Calculations on a (010) slab of IrRh₂In₃ (approx. thickness: 13 Å, orientation: {110} (parent cubic basis)) with PBEsol yield a D(E) averaged from about 0.2 eV below to about 0.2 eV above EF of 0.530 states/eV per atom.
With LDA, we obtain for the Ta₂W₃Mo₂ (0001) surface in R3̄m (12.9 Å thick film) a D(E) averaged from about 0.2 eV below to about 0.2 eV above EF of 0.846 states/eV per atom.
With r2SCAN, we obtain for a (112̄0) slab of IrRhZn₄Si₂ (thickness ~8 Å, Co replacing the outermost Ir atoms) a D(E) averaged from about 0.2 eV below to about 0.2 eV above EF of 0.335 states/eV per atom.
With HSE06, we obtain for the (10-10) surface of LaAgAl4Ge2 in R-3m (6.1 Å film) (remark: doubtful) a D(E) averaged from about 0.2 eV below to about 0.2 eV above EF of 0.237 states/eV per atom.
Calculations on CaZnSi in P6₃/mmc with LDA yield a D(E) averaged from about 0.2 eV below to about 0.2 eV above EF of 0.200 states/eV per atom.
With HSE06, we obtain for a (11-20) film of W2C (about 10 Å thick, with Nb for the outermost W) a D(E) averaged from about 0.2 eV below to about 0.2 eV above EF of 0.385 states/eV per atom.
With LDA, we obtain for MgScNi in P4/mmm a D(E) averaged from about 0.2 eV below to about 0.2 eV above EF of 0.711 states/eV per atom.
Calculations on SrInP in P4/nmm with r2SCAN yield a D(E) averaged from about 0.2 eV below to about 0.2 eV above EF of 0.214 states/eV per atom.
With WC, we obtain for the CaSc₄Zn₅ (110) surface in P4/mmm (9.5 Å thick film) a D(E) averaged from about 0.2 eV below to about 0.2 eV above EF of 1.015 states/eV per atom.
With PBEsol, we obtain for a (001) film of Au2Cu3 (about 15 Å thick, with Ag for the outermost Au) a D(E) averaged from about 0.2 eV below to about 0.2 eV above EF of 0.325 states/eV per atom.
Calculations on a sheet of MoVS3Se in Pm (1 layer) with r²SCAN+D3(BJ)-ATM yield a D(E) averaged from about 0.2 eV below to about 0.2 eV above EF of 0.555 states/eV per atom.
Calculations on the (001) surface of Mn3Ni2 in P4/mmm (7.6 Å film) with r2SCAN yield a D(E) averaged from about 0.2 eV below to about 0.2 eV above EF of 0.647 states/eV per atom, an electron spin polarization in an energy window around EF of -46.52 % and a largest on-site spin moment of 3.760 Bohr magnetons.